Relaxed structures from a DFT study of the reaction O-Ta(NtBu)(NEt2)2* + H2O → O-Ta(NtBu)(NEt2)(OH)* + HNEt2 (co-reactant's ligand exchange; following O-H* + Ta(NtBu)(NEt2)3 → O-Ta(NtBu)(NEt2)2* + HNEt2; the grafted Ta is bonded to one O and two OH of the surface) on hydroxylated α-Al2O3(0001), with 15.3 bridging OH per nm²

They can include metastable forms, forms that only their symmetry keeps from distorting, and reference structures, such as a clean host or a free molecule. Many lattices were held, and may come from another functional. Learned potentials proposed many of the starting structures, and made any amorphous part.

A slab (49 Al, 12 C, 51 H, 3 N, 85 O and 1 Ta atoms), relaxed in r2SCAN+rVV10 with the first 35 atoms held:
201
Lattice="12.5758 0 0 -6.2879 10.891 0 0 0 27.5" pbc="T T F"
Al 0.001 0 6
Al 8.085 1.556 6
Al 3.594 3.112 6
Al -0.897 4.668 6
Al 7.187 6.224 6
Al 2.696 7.78 6
Al -1.796 9.335 6
O 11.002 0.59 6.137
O 1.299 1.069 6.137
O 3.871 1.453 6.137
O 6.511 2.146 6.137
O 9.383 2.625 6.137
O -0.621 3.009 6.137
O 2.019 3.702 6.137
O 4.892 4.181 6.137
O 7.464 4.565 6.137
O -2.472 5.258 6.137
O 0.401 5.737 6.137
O 2.972 6.121 6.137
O 5.612 6.814 6.137
O -4.091 7.293 6.137
O -1.519 7.677 6.137
O 1.121 8.369 6.137
O 3.994 8.848 6.137
O 6.565 9.233 6.137
O -3.37 9.925 6.137
O -0.498 10.404 6.137
O 2.074 10.788 6.137
Al 5.39 1.038 7.002
Al 0.899 2.594 7.002
Al 8.984 4.149 7.002
Al 4.492 5.705 7.002
Al 0.001 7.261 7.002
Al -4.49 8.817 7.002
Al 3.594 10.373 7.002
Al 2.694 0.519 7.278
Al 10.78 2.075 7.279
Al 6.291 3.632 7.28
Al 1.796 5.188 7.28
Al -2.693 6.741 7.279
Al 5.39 8.298 7.279
Al 0.9 9.854 7.278
O 4.274 0.072 8.284
O 6.785 0.56 8.275
O 9.599 0.931 8.273
O -0.212 1.621 8.276
O 2.299 2.119 8.283
O 5.101 2.488 8.288
O 7.869 3.179 8.276
O 10.382 3.671 8.274
O 0.62 4.043 8.281
O 3.376 4.735 8.282
O 5.888 5.225 8.279
O 8.701 5.6 8.275
O -1.113 6.291 8.278
O 1.4 6.782 8.276
O 4.209 7.154 8.281
O 6.972 7.844 8.28
O -3.094 8.339 8.274
O -0.283 8.714 8.273
O 2.483 9.402 8.277
O 4.992 9.89 8.272
O -4.773 10.268 8.278
Al 8.089 1.556 9.144
Al 3.589 3.121 9.147
Al -1.793 9.332 9.141
Al 6.283 10.889 9.145
Al -0.9 4.667 9.162
Al 7.191 6.22 9.151
Al 2.695 7.779 9.156
Al 5.388 1.041 9.606
Al 0.897 2.603 9.609
Al 8.991 4.153 9.607
Al 4.49 5.714 9.611
Al 0.001 7.261 9.607
Al -4.495 8.81 9.606
Al 3.592 10.366 9.607
O 11.187 0.469 10.45
O 0.209 5.623 10.449
O 1.311 8.269 10.444
O 8.36 0.124 10.454
O 1.12 0.974 10.461
O 3.848 1.677 10.486
O 6.7 2.035 10.452
O 9.198 2.519 10.456
O -0.617 3.229 10.452
O 2.214 3.593 10.497
O 4.703 4.082 10.471
O 7.468 4.79 10.454
O -2.279 5.136 10.464
O 2.974 6.333 10.471
O 5.802 6.699 10.468
O 8.306 7.183 10.462
O -1.519 7.905 10.455
O 3.811 8.735 10.466
O 6.567 9.456 10.457
O -3.182 9.811 10.457
O -0.688 10.304 10.464
Al 2.677 0.497 11.348
Al 10.778 2.075 11.372
Al 6.31 3.635 11.372
Al 1.761 5.208 11.398
Al -2.677 6.726 11.386
Al 5.395 8.291 11.395
Al 0.906 9.853 11.376
Al 12.556 0.008 11.711
Al 8.068 1.575 11.71
Al 3.605 3.141 11.707
Al 7.177 6.246 11.72
Al 2.673 7.791 11.729
Al -1.81 9.345 11.702
Al -0.866 4.669 11.75
O 5.142 2.639 12.511
O 1.524 6.684 12.534
O 4.082 0.024 12.601
O 6.933 0.451 12.6
H 4.86 0.618 12.58
O 9.6 1.098 12.559
O -0.45 1.527 12.568
H 0.279 2.157 12.646
O 7.677 3.1 12.612
O -2.006 3.548 12.611
H 8.437 3.709 12.64
O 0.673 4.245 12.635
O 6.057 5.105 12.604
O 8.718 5.767 12.562
O -1.313 6.214 12.6
H -0.552 6.821 12.627
O 4.219 7.31 12.575
O 6.773 7.766 12.62
O -2.947 8.241 12.593
H 7.536 8.369 12.65
O -0.276 8.898 12.559
O 2.275 9.332 12.606
O 5.15 9.769 12.605
H 3.027 9.952 12.637
O -4.752 10.512 12.551
O 3.17 4.636 12.707
O 2.466 2.137 12.795
H 3.866 5.323 12.763
H 7.33 0.164 13.427
H 5.356 2.78 13.432
H -1.558 3.283 13.425
H 6.475 4.807 13.418
H 9.759 1.383 13.461
H 2.977 1.69 13.486
H 8.903 5.99 13.475
H 1.552 6.402 13.488
H 4.359 7.587 13.483
H -2.622 7.989 13.462
H -0.092 9.097 13.477
H 5.526 9.507 13.452
H -4.571 10.591 13.501
H -2.775 10.578 14.221
Ta 1.628 3.797 14.35
H 4.745 4.272 14.477
H 11.563 0.709 14.585
H 2.412 8.303 14.697
H 5.594 1.799 15.035
H 10.17 2.848 14.957
H -0.59 5.684 15.018
O -3.387 10.415 14.976
N 1.483 5.715 15.087
H 3.531 6.052 15.132
H 0.078 7.282 15.24
N 0.366 2.93 15.295
H 6.721 3.144 15.265
C 4.631 3.741 15.424
N 3.276 3.194 15.474
H 3.034 0.26 15.584
C 11.852 0.763 15.635
C 5.769 2.722 15.603
C 0.194 6.228 15.551
H 0.247 0.266 15.741
C 2.645 6.368 15.694
C 2.602 7.895 15.695
C 10.582 2.906 15.969
H 3.563 8.284 16.049
C -0.619 2.227 16.088
H -1.924 3.963 16.24
H 4.767 4.512 16.2
H 11.121 0.226 16.251
H 1.833 8.284 16.368
H 2.151 1.87 16.601
H 5.892 2.434 16.65
H 9.861 2.425 16.638
C 3.096 2.401 16.693
H 2.807 6.013 16.725
H 3.891 1.64 16.78
C -0.024 6.123 17.054
H -1.033 6.449 17.323
H 0.1 5.087 17.373
C -0.252 2.227 17.585
H 0.685 6.736 17.617
H 0.648 1.643 17.78
H 2.303 3.98 17.934
H -0.092 3.24 17.959
C 3.086 3.219 17.982
H 11.509 1.777 18.16
H 4.042 3.72 18.155
H 2.889 2.575 18.844

A slab (49 Al, 12 C, 51 H, 3 N, 85 O and 1 Ta atoms), relaxed in r2SCAN+rVV10 with the first 35 atoms held:
201
Lattice="12.5758 0 0 -6.2879 10.891 0 0 0 27.5" pbc="T T F"
Al 0.001 0 6
Al 8.085 1.556 6
Al 3.594 3.112 6
Al -0.897 4.668 6
Al 7.187 6.224 6
Al 2.696 7.78 6
Al -1.796 9.335 6
O 11.002 0.59 6.137
O 1.299 1.069 6.137
O 3.871 1.453 6.137
O 6.511 2.146 6.137
O 9.383 2.625 6.137
O -0.621 3.009 6.137
O 2.019 3.702 6.137
O 4.892 4.181 6.137
O 7.464 4.565 6.137
O -2.472 5.258 6.137
O 0.401 5.737 6.137
O 2.972 6.121 6.137
O 5.612 6.814 6.137
O -4.091 7.293 6.137
O -1.519 7.677 6.137
O 1.121 8.369 6.137
O 3.994 8.848 6.137
O 6.565 9.233 6.137
O -3.37 9.925 6.137
O -0.498 10.404 6.137
O 2.074 10.788 6.137
Al 5.39 1.038 7.002
Al 0.899 2.594 7.002
Al 8.984 4.149 7.002
Al 4.492 5.705 7.002
Al 0.001 7.261 7.002
Al -4.49 8.817 7.002
Al 3.594 10.373 7.002
Al 2.695 0.519 7.279
Al 10.78 2.075 7.279
Al 6.291 3.632 7.279
Al 1.795 5.189 7.28
Al -2.692 6.741 7.279
Al 5.389 8.299 7.279
Al 0.9 9.854 7.278
O 4.272 0.07 8.286
O 6.784 0.561 8.276
O 9.599 0.931 8.274
O -0.211 1.622 8.277
O 2.299 2.118 8.281
O 5.103 2.488 8.284
O 7.869 3.178 8.276
O 10.383 3.668 8.274
O 0.619 4.041 8.282
O 3.377 4.736 8.279
O 5.889 5.227 8.278
O 8.703 5.599 8.273
O -1.113 6.291 8.278
O 1.4 6.782 8.276
O 4.21 7.154 8.28
O 6.972 7.845 8.281
O -3.094 8.34 8.276
O -0.283 8.714 8.272
O 2.482 9.402 8.275
O 4.993 9.89 8.275
O -4.775 10.268 8.281
Al 12.572 0 9.147
Al 8.088 1.555 9.147
Al 3.591 3.121 9.139
Al 7.193 6.218 9.145
Al -1.79 9.33 9.148
Al -0.901 4.666 9.165
Al 2.694 7.781 9.156
Al 5.388 1.04 9.607
Al 0.897 2.602 9.611
Al 8.993 4.149 9.608
Al 4.492 5.717 9.61
Al 0.001 7.26 9.607
Al -4.495 8.809 9.603
Al 3.59 10.369 9.608
O 11.191 0.475 10.449
O 7.468 4.789 10.449
O 0.21 5.618 10.447
O 1.308 8.268 10.445
O 8.356 0.122 10.453
O 1.122 0.975 10.469
O 3.851 1.681 10.478
O 6.692 2.037 10.461
O 9.197 2.516 10.456
O -0.615 3.224 10.463
O 2.216 3.593 10.488
O 4.709 4.084 10.465
O -2.274 5.131 10.461
O 2.973 6.336 10.466
O 5.806 6.705 10.473
O 8.31 7.181 10.459
O -1.517 7.907 10.455
O 3.806 8.736 10.458
O 6.572 9.456 10.47
O -3.191 9.807 10.464
O -0.692 10.303 10.464
Al 2.688 0.499 11.347
Al 10.775 2.075 11.38
Al 6.309 3.634 11.389
Al 1.763 5.204 11.387
Al -2.665 6.721 11.373
Al 5.382 8.295 11.392
Al 0.9 9.85 11.381
Al 12.548 0.01 11.716
Al 8.061 1.571 11.712
Al 3.609 3.145 11.688
Al 7.194 6.232 11.704
Al 2.672 7.792 11.731
Al -1.822 9.36 11.721
Al -0.845 4.658 11.763
O 5.126 2.672 12.545
O 8.731 5.758 12.549
O 1.509 6.683 12.521
O 4.055 0.029 12.6
O 6.929 0.448 12.597
H 4.838 0.612 12.607
O 9.597 1.093 12.551
O -0.456 1.522 12.595
O 7.683 3.1 12.607
O -2.012 3.555 12.615
H 8.447 3.703 12.632
O 0.697 4.236 12.648
O 6.072 5.119 12.602
O -1.304 6.212 12.592
H -0.545 6.824 12.613
O 4.219 7.32 12.577
O 6.818 7.768 12.618
O -2.943 8.224 12.601
H 7.581 8.378 12.609
O -0.286 8.898 12.567
O 2.268 9.325 12.615
O 5.136 9.768 12.577
H 3.019 9.945 12.633
O -4.754 10.509 12.574
H 0.253 2.174 12.699
O 3.183 4.663 12.668
H 3.885 5.345 12.717
O 2.501 2.138 12.807
H 7.314 0.169 13.433
H 3.081 1.664 13.424
H 6.47 4.803 13.419
H -2.551 7.934 13.43
H 9.764 1.343 13.461
H 5.175 2.905 13.476
H -1.622 3.295 13.457
H 8.931 5.954 13.464
H 1.503 6.391 13.46
H 4.31 7.6 13.496
H -0.102 9.131 13.478
H 5.31 9.521 13.495
H -4.645 10.815 13.477
H 6.235 7.847 14.177
Ta 1.771 3.829 14.343
H 12.196 0.422 14.591
H 4.739 4.902 14.557
H -0.617 5.557 14.848
H 10.559 2.257 14.943
H 6.338 2.862 14.863
O 5.611 8.043 14.927
H 3.39 6.38 14.974
N 1.437 5.695 15.132
H 2.196 7.655 15.078
N 0.646 2.806 15.305
N 3.54 3.383 15.342
H -0.052 7.164 15.252
C 4.707 4.267 15.444
C 0.08 6.093 15.499
C 2.469 6.664 15.487
C -0.086 0.497 15.638
C 6.078 3.604 15.626
H 6.851 4.382 15.592
H 6.133 8.405 15.647
H 0.948 0.148 15.753
C 10.909 2.402 15.969
C -0.203 1.958 16.099
H 2.729 1.679 16.213
H 4.482 1.711 16.237
H -1.774 3.46 16.222
H 5.553 10.742 16.24
H 4.586 4.961 16.29
C 3.585 2.337 16.369
H 10.258 1.816 16.626
H 6.169 3.114 16.598
C -0.322 5.852 16.952
C 2.792 6.823 16.972
H -1.402 5.998 17.074
H 3.747 7.348 17.076
H -0.084 4.824 17.225
H 2.876 5.847 17.458
H 2.035 7.404 17.502
C 0.187 2.015 17.585
H 1.194 1.624 17.736
H 0.185 6.517 17.651
C 3.557 2.869 17.8
H 0.159 3.037 17.968
H 2.671 3.491 17.953
H 4.439 3.473 18.031
H -0.506 1.41 18.178
H 3.527 2.043 18.518

A slab (49 Al, 12 C, 51 H, 3 N, 85 O and 1 Ta atoms), relaxed in r2SCAN+rVV10 with the first 35 atoms held:
201
Lattice="12.5758 0 0 -6.2879 10.891 0 0 0 27.5" pbc="T T F"
Al 0.001 0 6
Al 8.085 1.556 6
Al 3.594 3.112 6
Al -0.897 4.668 6
Al 7.187 6.224 6
Al 2.696 7.78 6
Al -1.796 9.335 6
O 11.002 0.59 6.137
O 1.299 1.069 6.137
O 3.871 1.453 6.137
O 6.511 2.146 6.137
O 9.383 2.625 6.137
O -0.621 3.009 6.137
O 2.019 3.702 6.137
O 4.892 4.181 6.137
O 7.464 4.565 6.137
O -2.472 5.258 6.137
O 0.401 5.737 6.137
O 2.972 6.121 6.137
O 5.612 6.814 6.137
O -4.091 7.293 6.137
O -1.519 7.677 6.137
O 1.121 8.369 6.137
O 3.994 8.848 6.137
O 6.565 9.233 6.137
O -3.37 9.925 6.137
O -0.498 10.404 6.137
O 2.074 10.788 6.137
Al 5.39 1.038 7.002
Al 0.899 2.594 7.002
Al 8.984 4.149 7.002
Al 4.492 5.705 7.002
Al 0.001 7.261 7.002
Al -4.49 8.817 7.002
Al 3.594 10.373 7.002
Al 2.695 0.519 7.279
Al 10.781 2.075 7.28
Al 6.29 3.63 7.279
Al 1.796 5.185 7.279
Al -2.694 6.741 7.279
Al 5.393 8.3 7.279
Al 0.898 9.857 7.278
O 4.279 0.068 8.281
O 6.788 0.557 8.279
O 9.598 0.93 8.279
O -0.214 1.624 8.278
O 2.297 2.116 8.274
O 5.108 2.489 8.281
O 7.87 3.176 8.279
O 10.381 3.666 8.277
O 0.614 4.048 8.279
O 3.381 4.737 8.28
O 5.888 5.224 8.277
O 8.701 5.597 8.274
O -1.114 6.291 8.278
O 1.4 6.786 8.28
O 4.206 7.153 8.281
O 6.97 7.846 8.275
O -3.092 8.338 8.274
O -0.281 8.711 8.282
O 2.477 9.402 8.281
O 4.993 9.896 8.277
O -4.772 10.267 8.273
Al 3.595 3.108 9.148
Al 7.19 6.222 9.144
Al 2.696 7.784 9.142
Al 0.009 0.003 9.153
Al 8.085 1.555 9.155
Al -0.905 4.664 9.16
Al -1.802 9.337 9.151
Al 5.387 1.034 9.615
Al 0.902 2.59 9.61
Al 8.983 4.143 9.611
Al 4.493 5.701 9.604
Al -0.01 7.272 9.598
Al -4.487 8.823 9.606
Al 3.6 10.379 9.605
O 2.216 3.612 10.44
O 8.29 7.18 10.444
O 3.817 8.737 10.449
O 8.365 0.113 10.466
O 11.19 0.48 10.465
O 1.116 0.958 10.455
O 3.866 1.677 10.463
O 6.702 2.029 10.462
O 9.199 2.514 10.467
O -0.603 3.241 10.468
O 4.699 4.082 10.481
O 7.458 4.783 10.456
O -2.284 5.132 10.461
O 0.207 5.656 10.458
O 2.964 6.332 10.477
O 5.798 6.7 10.453
O -1.526 7.895 10.462
O 1.312 8.246 10.487
O 6.573 9.461 10.459
O -3.183 9.817 10.46
O -0.674 10.282 10.465
Al 1.762 5.171 11.328
Al 2.699 0.524 11.43
Al 10.788 2.083 11.392
Al 6.297 3.622 11.389
Al -2.724 6.717 11.365
Al 5.417 8.306 11.375
Al 0.908 9.852 11.379
Al -0.011 0.029 11.72
Al 8.069 1.565 11.73
Al 3.579 3.12 11.715
Al 7.148 6.238 11.709
Al 2.737 7.779 11.703
Al -1.812 9.336 11.71
Al -0.867 4.691 11.756
O 5.124 2.66 12.545
O 4.263 7.306 12.522
O 6.932 0.419 12.583
H 4.823 0.595 12.636
O 9.614 1.099 12.567
O -0.412 1.555 12.615
O 2.448 2.025 12.55
H 0.334 2.18 12.614
O 7.664 3.088 12.629
O -2.013 3.557 12.603
O 0.679 4.364 12.629
O 6.036 5.103 12.607
H 3.919 5.303 12.648
O 8.672 5.758 12.556
O -1.401 6.205 12.6
O 6.78 7.772 12.604
O -2.977 8.227 12.563
H 7.545 8.376 12.623
O -0.257 8.811 12.597
O 2.329 9.314 12.602
O 5.147 9.78 12.596
H 3.07 9.952 12.609
O -4.769 10.457 12.592
O -2.198 10.848 12.607
H 8.419 3.703 12.659
O 3.161 4.682 12.669
O 1.628 6.703 12.729
H -0.814 6.961 12.711
H 0.828 7.257 12.773
H 6.451 4.8 13.42
H 4.384 7.542 13.443
H 5.526 9.495 13.432
H 7.124 0.22 13.506
H 9.768 1.338 13.482
H 2.255 2.266 13.498
H 5.3 2.781 13.478
H -1.638 3.297 13.451
H 8.833 6.037 13.459
H -2.743 8.027 13.473
H -0.119 9.133 13.508
H -4.603 10.792 13.477
H 1.741 9.316 14.178
Ta 1.531 4.989 14.378
H 4.594 5.714 14.428
H -2.427 5.006 14.492
H 3.809 0.989 14.647
H -1.431 7.412 14.78
O 1.117 9.551 14.912
H 4.052 3.512 14.977
N 2.022 3.088 15.051
H 5.947 7.507 15.12
H 4.346 8.287 15.118
H 0.051 2.479 15.265
H 1.203 1.172 15.426
N 0.075 5.357 15.354
C 4.312 6.111 15.403
N 2.857 6.069 15.53
C 3.878 1.47 15.626
C 3.375 2.91 15.595
C -2.299 4.861 15.564
C 4.954 7.495 15.58
H 1.253 8.889 15.599
C 1.025 2.229 15.693
H -2.104 3.799 15.749
C -1.435 7.194 15.85
H 4.928 1.453 15.937
H 9.35 5.124 16.088
H 4.783 5.438 16.14
C -1.124 5.706 16.07
H 3.324 0.86 16.344
H -2.408 7.461 16.276
H -0.679 7.827 16.322
H 3.449 3.343 16.606
H 5.061 7.771 16.632
H 1.345 6.844 16.719
C 2.43 6.761 16.749
H 2.833 7.787 16.773
C 0.97 2.349 17.212
H 0.89 3.399 17.497
H 0.102 1.814 17.609
C -0.973 5.461 17.581
H 1.862 1.935 17.689
H -0.876 4.394 17.791
H -0.095 5.972 17.983
C 2.837 6.059 18.042
H 2.419 5.048 18.07
H -1.857 5.831 18.109
H 3.923 5.98 18.143
H 2.465 6.61 18.911

A slab (49 Al, 12 C, 49 H, 3 N, 84 O and 1 Ta atoms), relaxed in r2SCAN+rVV10 with the first 35 atoms held:
198
Lattice="12.5758 0 0 -6.2879 10.891 0 0 0 27.5" pbc="T T F"
Al 0.001 0 6
Al 8.085 1.556 6
Al 3.594 3.112 6
Al -0.897 4.668 6
Al 7.187 6.224 6
Al 2.696 7.78 6
Al -1.796 9.335 6
O 11.002 0.59 6.137
O 1.299 1.069 6.137
O 3.871 1.453 6.137
O 6.511 2.146 6.137
O 9.383 2.625 6.137
O -0.621 3.009 6.137
O 2.019 3.702 6.137
O 4.892 4.181 6.137
O 7.464 4.565 6.137
O -2.472 5.258 6.137
O 0.401 5.737 6.137
O 2.972 6.121 6.137
O 5.612 6.814 6.137
O -4.091 7.293 6.137
O -1.519 7.677 6.137
O 1.121 8.369 6.137
O 3.994 8.848 6.137
O 6.565 9.233 6.137
O -3.37 9.925 6.137
O -0.498 10.404 6.137
O 2.074 10.788 6.137
Al 5.39 1.038 7.002
Al 0.899 2.594 7.002
Al 8.984 4.149 7.002
Al 4.492 5.705 7.002
Al 0.001 7.261 7.002
Al -4.49 8.817 7.002
Al 3.594 10.373 7.002
Al 2.695 0.519 7.279
Al 10.781 2.075 7.279
Al 6.29 3.631 7.28
Al 1.796 5.187 7.28
Al -2.693 6.742 7.279
Al 5.39 8.299 7.279
Al 0.899 9.855 7.278
O 4.275 0.069 8.278
O 6.787 0.56 8.275
O 9.6 0.932 8.277
O -0.214 1.623 8.277
O 2.295 2.119 8.28
O 5.107 2.492 8.282
O 7.871 3.179 8.28
O 10.382 3.67 8.278
O 0.617 4.043 8.28
O 3.378 4.734 8.281
O 5.887 5.224 8.282
O 8.7 5.598 8.279
O -1.114 6.29 8.28
O 1.398 6.781 8.276
O 4.208 7.154 8.279
O 6.97 7.844 8.28
O -3.094 8.338 8.276
O -0.284 8.712 8.273
O 2.483 9.403 8.275
O 4.993 9.893 8.275
O -4.774 10.266 8.276
Al 0.002 0 9.146
Al 8.087 1.554 9.149
Al 3.592 3.113 9.149
Al 2.694 7.78 9.146
Al -1.795 9.335 9.145
Al -0.898 4.666 9.157
Al 7.189 6.22 9.151
Al 5.388 1.042 9.606
Al 0.898 2.597 9.61
Al 8.986 4.148 9.61
Al 4.486 5.708 9.61
Al -0.002 7.264 9.606
Al -4.494 8.813 9.606
Al 3.593 10.373 9.606
O 1.31 8.273 10.44
O 8.361 0.122 10.457
O 11.19 0.473 10.459
O 1.113 0.959 10.457
O 3.858 1.68 10.454
O 6.704 2.035 10.458
O 9.202 2.52 10.467
O -0.615 3.228 10.465
O 2.204 3.604 10.481
O 4.692 4.084 10.484
O 7.463 4.786 10.464
O -2.286 5.138 10.469
O 0.205 5.626 10.457
O 2.972 6.335 10.466
O 5.799 6.696 10.467
O 8.298 7.183 10.463
O -1.52 7.902 10.458
O 3.811 8.74 10.46
O 6.565 9.45 10.46
O -3.188 9.81 10.459
O -0.687 10.303 10.458
Al 2.691 0.513 11.382
Al 10.788 2.073 11.392
Al 6.295 3.628 11.38
Al 1.77 5.203 11.39
Al -2.692 6.732 11.381
Al 5.393 8.287 11.386
Al 0.899 9.854 11.376
Al 12.553 0.001 11.71
Al 8.076 1.574 11.716
Al 3.576 3.125 11.713
Al -0.898 4.678 11.738
Al 7.163 6.236 11.721
Al 2.681 7.807 11.708
Al -1.824 9.351 11.708
O 5.127 2.643 12.515
O 1.526 6.702 12.513
O 6.945 0.447 12.609
H 4.82 0.604 12.59
O 9.617 1.087 12.553
O -0.411 1.522 12.614
O 2.421 2.013 12.582
H 0.358 2.113 12.581
O 7.667 3.092 12.632
O -2.009 3.544 12.617
O 0.636 4.28 12.644
O 6.039 5.1 12.616
O 8.704 5.767 12.574
O -1.318 6.22 12.611
H -0.561 6.834 12.604
O 4.216 7.31 12.56
O 6.766 7.759 12.627
O -2.941 8.219 12.608
H 7.523 8.371 12.646
O -0.282 8.894 12.563
O 2.273 9.324 12.621
O 5.145 9.765 12.608
H 3.022 9.947 12.642
O -4.765 10.433 12.562
O -2.222 10.881 12.603
H 8.419 3.711 12.662
O 3.124 4.608 12.735
H 3.86 5.252 12.777
H 7.359 0.151 13.425
H 5.385 2.698 13.433
H -1.563 3.316 13.446
H 6.453 4.792 13.428
H -2.52 7.924 13.421
H 5.553 9.477 13.43
H 9.814 1.325 13.46
H 2.661 1.833 13.502
H 8.833 6.085 13.469
H 1.648 6.511 13.462
H 4.362 7.589 13.464
H -0.14 9.194 13.461
H -4.596 10.696 13.468
Ta 1.22 4.148 14.509
H 4.497 1.075 14.68
H 4.215 3.675 14.693
H 9.673 2.626 14.791
H -2.548 5.062 14.918
H 3.682 5.832 14.953
H -0.329 6.658 15.03
H 0.881 7.934 15.044
N 1.622 5.993 15.232
N -0.312 3.776 15.349
H 3.117 7.456 15.328
H 5.83 2.007 15.392
N 2.47 2.814 15.422
H 10.922 1.542 15.479
C 4.77 1.745 15.5
C 3.923 3.02 15.519
C 0.588 6.986 15.529
C 2.983 6.391 15.588
C 10.257 2.387 15.685
C -2.396 4.863 15.983
H 2.459 0.818 16.124
C -1.509 3.618 16.137
H 0.918 1.663 16.174
H 4.676 1.187 16.435
C 1.987 1.788 16.353
H 4.171 3.572 16.438
H -1.923 5.735 16.439
H 9.546 2.094 16.464
H 9.208 4.704 16.463
C 3.377 6.164 17.049
C 0.302 7.25 17.004
H -0.621 7.832 17.104
H 4.464 6.233 17.158
H 3.061 5.169 17.372
H 0.174 6.311 17.547
H 1.099 7.819 17.484
C -1.13 3.434 17.613
H 2.927 6.893 17.723
C 2.228 2.123 17.82
H -0.599 2.49 17.76
H -0.479 4.246 17.943
H 3.293 2.177 18.06
H 1.775 3.087 18.066
H 10.549 3.425 18.24
H 1.783 1.361 18.466
